Simulation summary

We ran r2SCAN+rVV10 on the etch step *AlF + HF(g) → *AlF-F + H (on 1 O) (HF splitting its H-F bond) on amorphous Al2O3 slab carrying 7.2 F atoms per nm² of surface (at a site with one Al that starts bonded to F at 1.78, O at 1.80, O at 1.88, O at 1.88 and O at 1.88 Å, 1.11 nm² cell) (remark: not checked against measurements; a lower path may exist; a surface atom is also pulled from its site; one patch of a glass that a learned potential made; one site of one small amorphous model; the surface is metastable, as it has a lower form) and found that its barrier height ΔE‡ above the adsorbed pre-reaction complex is 0.39 eV, its saddle-point energy relative to the separated-reactant asymptote is -0.62 eV and its reverse barrier is 0.78 eV.